r²SCAN predicts that δ′-niobium mononitride has a density of states within about 0.2 eV of the Fermi energy of 0.176 states/eV per atom.

MACE-MPA-0 (machine-learned potential) predicts that Sn3CaBa2O9 [P4/mmm] has a lowest zone-centre optic mode frequency (negative when imaginary) of -126.3 cm^-1.

PET-OMat-S (machine-learned potential) predicts that ordered In0.5Al0.5N [P3m1] (under biaxial strain of -1% in the (11-20) plane) has a strain-induced change in total energy of 2.544 meV atom⁻¹ and an average in-plane normal stress (+ tensile, − compressive) of -3.072 GPa.

HSE06@PBE gives lithium tungsten oxide (Li2WO4) [Fd-3m] (under biaxial strain of -1.2% in the (001) plane) a calculated minimum direct band gap of 6.489 eV.

SevenNet-0+D3(BJ) (machine-learned potential) predicts that CuSrBaO3 [Imm2] (under biaxial strain of +1% in the (001) plane) has a volume of 16.1 Å³ per atom.

LDA gives ordered Ge1.5Si0.5C [P3m1] a density of states within about 0.2 eV of the Fermi energy of 0.292 states/eV per atom.

PBE+U gives VSbO2F2 [C2/c] a ΔHf of -2.57 eV atom⁻¹.

SevenNet-l3i5 (machine-learned potential) predicts that Mg2GeZnO4 [R3m] has a volume of 10.6 Å³ per atom.